Relaxed structures from a DFT study of these cases:
- MoF6 adsorbed on a full inhibitor layer of butanethiol (bound by BuSH → C4H9S* + ½ H2; 6.1 per nm²) on bare W(110)
- the reaction MoF6 → MoF5* + F* at a full inhibitor layer of butanethiol (bound by BuSH → C4H9S* + ½ H2; 6.1 per nm²) on bare W(110)
- the reaction [C4H9S]* + MoF6 → F* + [C4H9S]MoF5* at a full inhibitor layer of butanethiol (bound by BuSH → C4H9S* + ½ H2; 6.1 per nm²) on bare W(110)
- MoF6 adsorbed on a full inhibitor layer of butanethiol (bound by BuSH → C4H9S* + ½ H2; 6.1 per nm²), less one molecule per cell, on bare W(110)
- the reaction MoF6 → MoF5* + F* at a full inhibitor layer of butanethiol (bound by BuSH → C4H9S* + ½ H2; 6.1 per nm²), less one molecule per cell, on bare W(110)

They can include metastable forms and reference structures, such as a clean host or a free molecule. Learned potentials proposed many of the starting structures, and made any amorphous part.

A slab (C36F6H81MoS9W84), relaxed in r2SCAN+rVV10 with the first 42 atoms held:
217
Lattice="12.9382 0 0 -5.9863 11.47 0 0 0 32.5" pbc="T T F"
W 3.862 0.273 6
W 11.586 0.819 6
W 6.373 1.365 6
W 1.159 1.912 6
W 8.883 2.458 6
W 3.669 3.004 6
W -1.545 3.55 6
W 6.179 4.096 6
W 0.965 4.643 6
W 8.69 5.189 6
W 3.476 5.735 6
W -1.738 6.281 6
W 5.986 6.827 6
W 0.772 7.374 6
W 8.497 7.92 6
W 3.283 8.466 6
W -1.931 9.012 6
W 5.793 9.558 6
W 0.579 10.104 6
W -4.635 10.651 6
W 3.09 11.197 6
W 0 0 8.235
W 7.724 0.546 8.235
W 2.51 1.092 8.235
W 10.235 1.639 8.235
W 5.021 2.185 8.235
W -0.193 2.731 8.235
W 7.531 3.277 8.235
W 2.317 3.823 8.235
W 10.042 4.37 8.235
W 4.828 4.916 8.235
W -0.386 5.462 8.235
W 7.338 6.008 8.235
W 2.124 6.554 8.235
W -3.09 7.101 8.235
W 4.635 7.647 8.235
W -0.579 8.193 8.235
W 7.145 8.739 8.235
W 1.931 9.285 8.235
W -3.283 9.832 8.235
W 4.441 10.378 8.235
W -0.772 10.924 8.235
W 3.856 0.274 10.446
W 8.877 2.466 10.448
W 3.684 2.996 10.442
W -4.623 10.651 10.445
W 11.588 0.818 10.483
W 6.383 1.352 10.451
W 1.162 1.913 10.499
W -1.544 3.556 10.503
W 6.169 4.102 10.456
W 0.969 4.638 10.49
W 8.691 5.185 10.456
W 3.47 5.738 10.507
W -1.751 6.288 10.451
W 5.988 6.831 10.477
W 0.752 7.361 10.483
W 8.488 7.92 10.452
W 3.276 8.449 10.472
W -1.925 9.01 10.451
W 5.791 9.563 10.498
W 0.578 10.097 10.465
W 3.104 11.205 10.494
W 7.711 0.547 12.62
W 2.52 1.095 12.623
W 5.022 2.162 12.631
W -0.204 2.708 12.62
W 7.52 3.267 12.627
W 10.034 4.368 12.627
W 4.852 4.896 12.624
W -3.1 7.097 12.621
W -0.592 8.203 12.637
W 7.161 8.744 12.612
W -3.276 9.819 12.628
W 4.395 10.295 12.64
W -0.789 10.924 12.639
W 2.358 3.777 12.745
W 7.338 5.994 12.657
W 2.115 6.604 12.674
W 1.891 9.288 12.665
W 10.192 1.642 12.77
W -0.433 5.481 12.772
W 4.64 7.614 12.807
W -5.953 11.43 12.764
S 11.258 0.254 14.434
S 0.673 4.124 14.44
S 9.052 3.06 14.509
S 4.22 3.424 14.533
S -1.567 6.884 14.511
S 6.576 7.361 14.523
S 0.784 10.621 14.477
S -4.145 11.096 14.507
S 3.327 6.807 14.748
H 6.842 1.203 15.742
H 2.474 8.889 15.701
H 3.651 0.553 15.779
H 6.159 3.993 15.811
H 9.083 5.068 15.828
H 8.43 8.13 15.841
H -1.449 8.88 15.84
C 7.227 0.202 15.961
H 8.32 0.238 15.972
C 2.583 0.473 16.004
H 2.16 1.481 16.026
C 5.095 4.111 16.035
C 9.519 4.08 16.01
H 10.609 4.173 15.987
C -1.056 7.874 16.015
H 0.037 7.921 15.99
C 3.202 8.142 16.026
C 7.351 8.14 16.026
H 4.187 8.617 16.036
H 7.013 9.179 16.031
H 4.852 5.176 16.056
C 11.653 0.84 16.157
H -0.2 0.945 16.155
H 11.206 1.834 16.203
C 1.054 4.709 16.163
H 2.141 4.799 16.17
H 0.629 5.713 16.19
H 0.96 2.84 17.233
H 7.918 3.345 17.233
H 7.317 6.361 17.232
H -2.687 7.212 17.244
H -3.24 10.157 17.184
H 5.623 10.419 17.181
H -0.428 11.075 17.176
C 0.668 11.084 17.235
H 4.094 11.273 17.195
H 5.003 2.359 17.281
H 3.562 3.352 17.34
C 4.658 3.399 17.299
C 9.009 3.433 17.283
H -0.543 3.748 17.252
C 0.547 3.853 17.297
C -1.592 7.247 17.287
H 5.855 7.321 17.33
C 6.948 7.393 17.282
H 0.974 10.035 17.325
C -3.69 11.155 17.266
C 5.178 11.416 17.272
H 9.387 2.407 17.359
H -1.262 6.204 17.358
H 1.807 7.267 17.42
C 2.871 7.527 17.377
H -4.77 10.989 17.364
H 3.411 6.578 17.488
H 3.89 0.553 18.423
H 6.758 1.42 18.406
H 2.73 9.397 18.443
C 2.811 0.387 18.52
C 7.105 0.383 18.475
H 8.199 0.44 18.482
H 6.263 4.194 18.497
C 9.411 4.215 18.532
H 9.014 5.235 18.461
C -1.144 8.009 18.531
H -0.049 8.066 18.541
C 7.464 8.074 18.547
H 8.557 8.146 18.503
H 4.303 8.648 18.509
H -1.492 9.046 18.463
C 11.512 0.551 18.634
H 2.363 1.385 18.582
C 5.172 4.105 18.552
H 10.502 4.322 18.553
C 0.951 4.491 18.628
H 4.795 5.135 18.558
C 3.231 8.429 18.55
H 7.103 9.108 18.569
H -0.34 0.674 18.715
H 11.097 1.565 18.694
H 2.042 4.602 18.651
H 0.552 5.511 18.666
H 3.931 11.059 19.749
H 0.89 2.691 19.846
C 4.77 3.401 19.84
H 7.852 3.458 19.845
C 8.941 3.555 19.821
C 0.478 3.703 19.836
H 7.41 6.329 19.841
C -1.636 7.375 19.825
C 7.037 7.357 19.82
H -3.019 10.088 19.77
H 5.471 10.199 19.816
C -3.474 11.082 19.795
H -0.458 11.178 19.813
C 0.633 11.225 19.775
C 5.015 11.193 19.803
H 5.164 2.382 19.876
H 9.367 2.555 19.934
H 3.682 3.334 19.932
H -0.61 3.605 19.855
H -1.256 6.357 19.938
H -2.728 7.321 19.852
H 5.947 7.313 19.896
C 2.883 7.807 19.895
H 1.008 10.204 19.882
H -4.549 10.955 19.94
H 3.385 6.843 20.022
H 1.808 7.624 19.983
H 6.959 0.324 20.642
H 2.888 0.134 20.676
H 5.143 3.932 20.717
H 9.248 4.127 20.697
H -1.312 7.948 20.696
H 7.411 7.867 20.709
H 3.181 8.449 20.725
H 11.23 0.202 20.751
H 0.776 4.181 20.769
F 0.456 1.091 21.741
F 11.213 2.516 21.86
F 0.464 3.373 23.051
F 11.369 0.258 23.18
Mo -0.554 1.817 23.152
F 0.628 1.093 24.373
F 11.348 2.557 24.489

A slab (C36F6H81MoS9W84), relaxed in r2SCAN+rVV10 with the first 42 atoms held:
217
Lattice="12.9382 0 0 -5.9863 11.47 0 0 0 32.5" pbc="T T F"
W 3.862 0.273 6
W 11.586 0.819 6
W 6.373 1.365 6
W 1.159 1.912 6
W 8.883 2.458 6
W 3.669 3.004 6
W -1.545 3.55 6
W 6.179 4.096 6
W 0.965 4.643 6
W 8.69 5.189 6
W 3.476 5.735 6
W -1.738 6.281 6
W 5.986 6.827 6
W 0.772 7.374 6
W 8.497 7.92 6
W 3.283 8.466 6
W -1.931 9.012 6
W 5.793 9.558 6
W 0.579 10.104 6
W -4.635 10.651 6
W 3.09 11.197 6
W 0 0 8.235
W 7.724 0.546 8.235
W 2.51 1.092 8.235
W 10.235 1.639 8.235
W 5.021 2.185 8.235
W -0.193 2.731 8.235
W 7.531 3.277 8.235
W 2.317 3.823 8.235
W 10.042 4.37 8.235
W 4.828 4.916 8.235
W -0.386 5.462 8.235
W 7.338 6.008 8.235
W 2.124 6.554 8.235
W -3.09 7.101 8.235
W 4.635 7.647 8.235
W -0.579 8.193 8.235
W 7.145 8.739 8.235
W 1.931 9.285 8.235
W -3.283 9.832 8.235
W 4.441 10.378 8.235
W -0.772 10.924 8.235
W 3.858 0.275 10.445
W 8.878 2.466 10.448
W 3.685 2.996 10.441
W -4.623 10.652 10.445
W 11.587 0.819 10.483
W 6.384 1.352 10.451
W 1.162 1.913 10.497
W -1.544 3.557 10.502
W 6.169 4.102 10.454
W 0.97 4.637 10.493
W 8.691 5.186 10.457
W 3.471 5.739 10.507
W -1.75 6.288 10.452
W 5.987 6.83 10.479
W 0.751 7.361 10.485
W 8.488 7.92 10.452
W 3.275 8.447 10.47
W -1.925 9.01 10.452
W 5.79 9.562 10.499
W 0.578 10.097 10.463
W 3.103 11.205 10.493
W 7.713 0.548 12.619
W 2.524 1.1 12.62
W 5.023 2.165 12.636
W -0.202 2.708 12.624
W 7.52 3.266 12.623
W 10.034 4.368 12.63
W 4.852 4.895 12.626
W -3.1 7.099 12.623
W -0.591 8.202 12.638
W 7.164 8.743 12.608
W -3.275 9.821 12.629
W 4.394 10.289 12.639
W -0.788 10.926 12.636
W 2.364 3.774 12.741
W 7.339 5.995 12.656
W 2.117 6.602 12.676
W 1.894 9.286 12.664
W 10.198 1.643 12.767
W -0.435 5.479 12.777
W 4.637 7.611 12.816
W -5.951 11.434 12.764
S 11.249 0.238 14.423
S 0.687 4.117 14.434
S 9.033 3.062 14.511
S -1.573 6.881 14.513
S 6.562 7.368 14.517
S 0.783 10.609 14.469
S -4.144 11.113 14.505
S 4.253 3.43 14.556
S 3.312 6.796 14.759
H 6.931 1.193 15.728
H 6.241 4.093 15.724
H 2.363 8.831 15.715
H 3.602 0.681 15.772
H 8.871 5.044 15.844
H 8.391 8.19 15.836
H -1.376 8.912 15.788
H 10.501 4.355 15.934
H 8.345 0.141 15.983
C 7.252 0.172 15.955
C 2.545 0.518 16.005
H 2.047 1.492 16.045
C 5.188 4.131 16.021
C 9.436 4.12 16.003
C -1.059 7.888 16.005
H 0.035 7.859 16.021
C 3.152 8.142 16.021
C 7.311 8.194 16.009
H 4.101 8.686 15.986
H 6.962 9.229 15.982
H 4.876 5.176 16.081
H -0.196 0.818 16.166
C 11.652 0.769 16.156
H 11.259 1.785 16.214
C 1.052 4.627 16.185
H 0.837 5.696 16.178
H 2.131 4.492 16.281
H -0.8 3.906 16.986
H 5.501 10.331 17.133
H 5.323 2.367 17.249
H -2.772 7.409 17.208
H -3.099 10.225 17.182
C 0.638 11.091 17.22
H -0.454 11.195 17.164
H 4.04 11.297 17.207
H 9.575 2.443 17.349
H 0.567 2.857 17.322
H 7.996 3.188 17.288
C 4.893 3.375 17.301
C 9.068 3.413 17.293
C 0.261 3.906 17.252
H 7.277 6.445 17.255
C -1.68 7.333 17.271
H 5.811 7.401 17.325
C 6.904 7.476 17.28
H 0.837 10.015 17.29
H -4.712 10.887 17.344
C -3.656 11.168 17.261
C 5.132 11.354 17.258
H 3.812 3.237 17.418
H -1.458 6.264 17.352
C 2.911 7.531 17.392
H 3.547 6.645 17.51
H 1.88 7.167 17.466
H 3.8 0.747 18.438
H 6.929 1.387 18.413
H 6.505 4.313 18.386
H -1.416 9.125 18.433
H 2.628 9.418 18.391
H 8.246 0.249 18.482
C 7.153 0.317 18.471
C 2.746 0.457 18.519
C 5.434 4.122 18.522
C 9.425 4.241 18.526
H 10.494 4.479 18.502
H 2.597 4.933 18.539
H 8.904 5.205 18.477
H 0.193 5.644 18.521
H -0.081 8.005 18.54
C -1.177 8.059 18.517
C 7.415 8.188 18.529
H 8.505 8.281 18.476
C 3.202 8.497 18.532
H 4.254 8.793 18.477
H 7.034 9.215 18.537
C 11.565 0.448 18.607
H 12.658 0.482 18.635
H 2.177 1.392 18.57
C 0.45 4.584 18.613
H 4.965 5.113 18.561
H 11.251 1.495 18.679
C 1.854 4.448 19.174
H 2.117 3.395 19.274
H -0.256 4.148 19.322
H 5.69 2.419 19.85
C 5.2 3.395 19.839
C 9.097 3.53 19.833
H -2.836 7.541 19.822
C -1.744 7.495 19.813
C 7.012 7.484 19.817
H 0.848 10.143 19.85
H 5.44 10.127 19.834
H -2.92 10.194 19.793
C -3.471 11.138 19.8
H 3.972 11.104 19.826
C 0.602 11.204 19.759
C 5.065 11.153 19.817
H -0.486 11.294 19.793
H 9.655 2.596 19.928
H 8.033 3.293 19.9
H 7.405 6.465 19.853
H 5.924 7.42 19.903
C 2.905 7.904 19.901
H -4.531 10.908 19.936
H 4.139 3.23 20.027
H -1.455 6.452 19.955
H 1.851 7.629 19.997
H 3.49 6.997 20.073
H 1.919 4.89 20.168
F 0.342 2.044 20.307
H 6.992 0.244 20.635
H 2.829 0.24 20.675
H 11.37 0.168 20.738
H 5.594 3.969 20.68
H 9.359 4.146 20.695
H 7.383 8.018 20.694
H -1.384 8.057 20.676
H 3.14 8.61 20.7
F 0.08 4.21 21.787
F 2.204 2.641 22.02
F 11.444 2.161 22.174
Mo 0.358 2.398 22.164
F 0.59 0.574 22.461
F 0.4 2.744 23.975

A slab (C36H81S9W84), relaxed in r2SCAN+rVV10 with the first 42 atoms held:
210
Lattice="12.9382 0 0 -5.9863 11.47 0 0 0 27.5" pbc="T T F"
W 3.862 0.273 6
W 11.586 0.819 6
W 6.373 1.365 6
W 1.159 1.912 6
W 8.883 2.458 6
W 3.669 3.004 6
W -1.545 3.55 6
W 6.179 4.096 6
W 0.965 4.643 6
W 8.69 5.189 6
W 3.476 5.735 6
W -1.738 6.281 6
W 5.986 6.827 6
W 0.772 7.374 6
W 8.497 7.92 6
W 3.283 8.466 6
W -1.931 9.012 6
W 5.793 9.558 6
W 0.579 10.104 6
W -4.635 10.651 6
W 3.09 11.197 6
W 0 0 8.235
W 7.724 0.546 8.235
W 2.51 1.092 8.235
W 10.235 1.639 8.235
W 5.021 2.185 8.235
W -0.193 2.731 8.235
W 7.531 3.277 8.235
W 2.317 3.823 8.235
W 10.042 4.37 8.235
W 4.828 4.916 8.235
W -0.386 5.462 8.235
W 7.338 6.008 8.235
W 2.124 6.554 8.235
W -3.09 7.101 8.235
W 4.635 7.647 8.235
W -0.579 8.193 8.235
W 7.145 8.739 8.235
W 1.931 9.285 8.235
W -3.283 9.832 8.235
W 4.441 10.378 8.235
W -0.772 10.924 8.235
W 3.858 0.275 10.45
W 8.878 2.465 10.448
W 3.685 2.996 10.443
W -4.624 10.651 10.446
W 11.589 0.821 10.486
W 6.383 1.353 10.453
W 1.164 1.912 10.494
W -1.544 3.558 10.5
W 6.169 4.102 10.457
W 0.973 4.638 10.493
W 8.691 5.185 10.458
W 3.472 5.741 10.505
W -1.75 6.287 10.453
W 5.987 6.829 10.478
W 0.751 7.361 10.485
W 8.489 7.92 10.454
W 3.275 8.448 10.473
W -1.925 9.011 10.453
W 5.792 9.561 10.496
W 0.577 10.098 10.464
W 3.103 11.204 10.49
W 7.715 0.549 12.618
W 2.519 1.104 12.619
W 5.019 2.168 12.642
W -0.202 2.715 12.618
W 7.522 3.263 12.626
W 10.038 4.367 12.628
W 4.85 4.894 12.628
W -3.1 7.097 12.624
W -0.593 8.203 12.634
W 7.159 8.745 12.61
W -3.278 9.822 12.631
W 4.392 10.287 12.629
W -0.789 10.927 12.642
W 2.351 3.784 12.732
W 7.34 5.994 12.656
W 2.118 6.602 12.68
W 1.887 9.287 12.665
W 10.201 1.636 12.768
W -0.432 5.48 12.783
W 4.635 7.607 12.809
W -5.962 11.435 12.759
S 11.248 0.235 14.439
S 0.692 4.118 14.448
S 9.037 3.064 14.519
S -1.575 6.879 14.523
S 6.562 7.363 14.527
S 0.801 10.626 14.477
S -4.14 11.108 14.512
S 4.273 3.436 14.58
S 3.321 6.792 14.768
H 3.677 0.653 15.715
H 6.994 1.221 15.728
H 6.315 4.072 15.695
H 2.406 8.855 15.717
H 8.907 5.095 15.803
H 8.412 8.243 15.8
H -1.342 8.947 15.754
H 10.528 4.389 15.904
C 7.307 0.196 15.951
H 8.4 0.155 15.962
C 2.621 0.528 15.971
H 2.159 1.519 16.01
C 5.266 4.15 15.998
C 9.461 4.167 15.976
H 4.988 5.206 16.04
C -1.027 7.924 15.981
H 0.067 7.89 15.986
C 3.19 8.157 16.019
C 7.334 8.224 15.991
H 4.146 8.688 15.969
H 6.963 9.252 15.963
H -0.14 0.927 16.094
C 11.71 0.866 16.128
H 11.304 1.878 16.144
C 1.042 4.651 16.211
H 0.762 5.706 16.219
H 2.126 4.576 16.303
H -0.772 3.809 16.966
H -2.732 7.476 17.204
H -3.048 10.243 17.167
H 5.619 10.484 17.216
C 0.706 11.125 17.225
C -3.583 11.198 17.241
H -0.386 11.223 17.173
C 11.226 0.038 17.296
H 5.379 2.422 17.276
H 9.577 2.505 17.34
H 0.643 2.822 17.269
H 8.009 3.271 17.272
C 4.955 3.433 17.298
C 9.085 3.484 17.276
C 0.283 3.856 17.251
H -1.433 6.316 17.342
H 7.37 6.488 17.251
C -1.64 7.389 17.26
H 5.873 7.391 17.324
C 6.963 7.506 17.273
H 0.907 10.05 17.301
H -4.645 10.938 17.333
H 4.147 11.431 17.278
H 3.871 3.301 17.398
C 2.958 7.566 17.401
H 3.575 6.665 17.516
H 1.919 7.226 17.495
H 3.904 0.741 18.411
H 6.994 1.428 18.408
H 6.546 4.407 18.383
H 8.945 5.285 18.448
H -1.328 9.179 18.413
H 2.73 9.466 18.396
H 8.314 0.293 18.482
C 7.22 0.359 18.472
C 2.842 0.485 18.489
H 2.31 1.443 18.518
C 5.478 4.202 18.511
C 9.449 4.313 18.504
H 10.52 4.536 18.48
H 4.995 5.186 18.538
H -0.028 8.021 18.534
C -1.122 8.107 18.502
C 7.454 8.238 18.517
H 8.54 8.367 18.46
C 3.286 8.533 18.532
H 4.345 8.805 18.466
H 7.04 9.253 18.52
H -0.161 0.715 18.627
C 11.682 0.665 18.615
H 11.337 1.705 18.65
H 0.095 5.519 18.603
C 0.392 4.467 18.652
H 2.533 4.849 18.666
H -0.336 3.971 19.305
C 1.773 4.36 19.278
H 2.06 3.314 19.396
C 5.245 3.481 19.833
C 9.1 3.618 19.814
H 7.499 6.52 19.845
C 7.078 7.528 19.811
C -1.716 7.57 19.798
H -2.804 7.661 19.804
H -2.867 10.235 19.786
C -3.405 11.186 19.778
H -0.415 11.333 19.798
C 0.675 11.251 19.765
C 5.201 11.389 19.847
H 5.75 2.513 19.853
H 9.622 2.661 19.9
H 8.03 3.412 19.88
H -1.479 6.511 19.932
H 5.992 7.431 19.9
C 2.99 7.948 19.907
H 0.926 10.191 19.861
H 5.575 10.362 19.868
H -4.468 10.958 19.892
H 4.11 11.338 19.867
H 4.182 3.296 19.998
H 1.928 7.706 20.01
H 3.549 7.022 20.067
H 1.797 4.825 20.266
H 7.06 0.3 20.641
H 2.898 0.285 20.654
H 5.616 4.067 20.677
H 9.377 4.229 20.676
H -1.332 8.111 20.666
H 7.438 8.071 20.687
H 3.254 8.643 20.707
H 11.516 0.411 20.765

A slab (C36F6H81MoS9W84, net moment 0.8 μB), relaxed in r2SCAN+rVV10 with the first 42 atoms held:
217
Lattice="12.9382 0 0 -5.9863 11.47 0 0 0 32.5" pbc="T T F"
W 3.862 0.273 6
W 11.586 0.819 6
W 6.373 1.365 6
W 1.159 1.912 6
W 8.883 2.458 6
W 3.669 3.004 6
W -1.545 3.55 6
W 6.179 4.096 6
W 0.965 4.643 6
W 8.69 5.189 6
W 3.476 5.735 6
W -1.738 6.281 6
W 5.986 6.827 6
W 0.772 7.374 6
W 8.497 7.92 6
W 3.283 8.466 6
W -1.931 9.012 6
W 5.793 9.558 6
W 0.579 10.104 6
W -4.635 10.651 6
W 3.09 11.197 6
W 0 0 8.235
W 7.724 0.546 8.235
W 2.51 1.092 8.235
W 10.235 1.639 8.235
W 5.021 2.185 8.235
W -0.193 2.731 8.235
W 7.531 3.277 8.235
W 2.317 3.823 8.235
W 10.042 4.37 8.235
W 4.828 4.916 8.235
W -0.386 5.462 8.235
W 7.338 6.008 8.235
W 2.124 6.554 8.235
W -3.09 7.101 8.235
W 4.635 7.647 8.235
W -0.579 8.193 8.235
W 7.145 8.739 8.235
W 1.931 9.285 8.235
W -3.283 9.832 8.235
W 4.441 10.378 8.235
W -0.772 10.924 8.235
W 3.858 0.275 10.445
W 8.878 2.467 10.448
W 3.686 2.996 10.441
W -4.623 10.652 10.445
W 11.587 0.819 10.484
W 6.383 1.352 10.45
W 1.162 1.913 10.498
W -1.543 3.556 10.502
W 6.169 4.102 10.455
W 0.97 4.637 10.492
W 8.69 5.185 10.455
W 3.471 5.739 10.507
W -1.751 6.288 10.452
W 5.987 6.831 10.479
W 0.752 7.359 10.484
W 8.488 7.92 10.452
W 3.274 8.447 10.471
W -1.925 9.01 10.451
W 5.79 9.562 10.499
W 0.579 10.098 10.465
W 3.104 11.204 10.492
W 7.714 0.549 12.617
W 2.525 1.099 12.62
W 5.023 2.164 12.636
W -0.202 2.709 12.626
W 7.52 3.265 12.624
W 10.034 4.37 12.628
W 4.853 4.895 12.626
W -3.101 7.098 12.623
W -0.593 8.203 12.637
W 7.163 8.745 12.608
W -3.276 9.823 12.63
W 4.396 10.293 12.641
W -0.788 10.923 12.638
W 2.363 3.774 12.742
W 7.338 5.995 12.657
W 2.115 6.601 12.676
W 1.891 9.286 12.665
W 10.192 1.643 12.769
W -0.441 5.48 12.78
W 4.637 7.612 12.815
W -5.95 11.431 12.764
S 11.252 0.245 14.424
S 0.69 4.125 14.434
S 9.041 3.077 14.509
S -1.568 6.893 14.512
S 6.562 7.367 14.516
S 0.793 10.63 14.469
S -4.141 11.121 14.504
S 4.251 3.431 14.554
S 3.314 6.801 14.756
H 6.922 1.205 15.74
H 6.231 4.097 15.731
H 2.394 8.851 15.713
H 3.598 0.688 15.779
H 8.388 8.201 15.831
H -1.367 8.915 15.797
H 10.507 4.346 15.949
H 8.883 5.048 15.857
C 7.249 0.185 15.964
H 8.341 0.162 15.994
C 2.542 0.521 16.012
C 5.177 4.131 16.025
C 9.441 4.119 16.013
C -1.056 7.889 16.012
H 0.038 7.854 16.032
C 3.17 8.148 16.021
C 7.308 8.194 16.008
H 4.129 8.673 15.989
H 6.95 9.226 15.985
H 2.041 1.493 16.053
H 4.859 5.175 16.087
H -0.197 0.805 16.178
C 11.651 0.766 16.162
H 11.266 1.784 16.222
C 1.056 4.637 16.183
H 0.839 5.706 16.173
H 2.134 4.505 16.279
H -0.796 3.916 16.985
H 5.48 10.325 17.13
H -2.776 7.411 17.206
H -3.097 10.225 17.183
C 0.636 11.095 17.224
H -0.456 11.192 17.168
H 4.027 11.302 17.204
H 5.312 2.364 17.25
H 9.557 2.43 17.346
H 0.574 2.871 17.327
H 7.987 3.197 17.291
C 4.881 3.371 17.304
C 9.062 3.407 17.296
C 0.266 3.919 17.252
H 7.301 6.445 17.255
C -1.685 7.332 17.273
H 5.82 7.378 17.324
C 6.912 7.47 17.279
H 0.842 10.02 17.291
H -4.712 10.883 17.349
C -3.657 11.166 17.265
C 5.119 11.351 17.258
H 3.8 3.233 17.42
H -1.464 6.263 17.355
C 2.916 7.538 17.389
H 3.546 6.647 17.51
H 1.882 7.181 17.46
H 3.8 0.744 18.442
H 6.917 1.388 18.423
H 6.494 4.305 18.39
H -1.427 9.122 18.441
H 2.642 9.427 18.389
C 7.146 0.32 18.479
H 8.24 0.256 18.492
C 2.745 0.454 18.524
C 5.423 4.117 18.525
C 9.432 4.221 18.535
H 10.505 4.442 18.511
H 2.604 4.952 18.535
H 8.927 5.194 18.491
H 0.2 5.666 18.509
H -0.09 8.004 18.548
C -1.185 8.056 18.522
C 7.411 8.191 18.528
H 8.5 8.3 18.476
C 3.21 8.502 18.531
H 4.264 8.792 18.477
H 7.015 9.212 18.535
C 11.556 0.439 18.607
H 12.649 0.466 18.635
H 2.176 1.388 18.578
C 0.456 4.605 18.607
H 4.956 5.109 18.564
H 11.25 1.488 18.682
C 1.859 4.468 19.169
H 2.119 3.415 19.272
H -0.249 4.175 19.321
C 5.185 3.39 19.842
C 9.094 3.509 19.838
H -2.846 7.525 19.82
C -1.754 7.487 19.815
C 7.018 7.482 19.816
H 5.421 10.117 19.832
H -2.925 10.187 19.795
C -3.473 11.133 19.803
H 3.962 11.107 19.834
C 5.054 11.146 19.818
C 0.596 11.2 19.764
H -0.493 11.283 19.797
H 5.67 2.412 19.852
H 9.632 2.563 19.925
H 8.025 3.295 19.907
H 7.427 6.469 19.853
H 5.931 7.4 19.9
C 2.909 7.911 19.9
H 0.85 10.141 19.854
H -4.533 10.909 19.942
H 4.123 3.23 20.032
H -1.457 6.445 19.959
H 1.854 7.64 19.995
H 3.49 7.002 20.073
F 0.338 2.061 20.236
H 1.921 4.909 20.163
H 6.981 0.242 20.642
H 2.828 0.233 20.678
H 11.371 0.157 20.737
H 5.584 3.962 20.682
H 9.374 4.113 20.702
H 7.378 8.022 20.692
H -1.402 8.05 20.681
H 3.147 8.617 20.698
F 0.046 4.242 21.715
F 2.235 2.601 21.94
F 11.459 2.168 22.081
Mo 0.374 2.421 22.1
F 0.58 0.573 22.372
F 0.524 2.827 23.889
